{"formula": "Ga2Al6N7P", "sg": "P3m1, no. 156", "xc": "SevenNet-l3i5 (machine-learned potential)", "modulus of rigidity (Hill average) [GPa]": 57.58, "polycrystalline Young's modulus (Hill) [GPa]": 154.0, "single-crystal elastic constant C11 [GPa]": 258.8, "single-crystal elastic constant C12 [GPa]": 100.7, "single-crystal elastic constant C13 [GPa]": 96.44, "single-crystal elastic constant C33 [GPa]": 320.8}
{"formula": "TaMo6", "sg": "R-3m", "xc": "EAM (force field)", "modulus of rigidity (Hill average) [GPa]": 115.7, "polycrystalline Young's modulus (Hill) [GPa]": 301.9, "single-crystal elastic constant C11 [GPa]": 410.5, "single-crystal elastic constant C12 [GPa]": 181.1, "single-crystal elastic constant C13 [GPa]": 184.3, "single-crystal elastic constant C33 [GPa]": 404.9}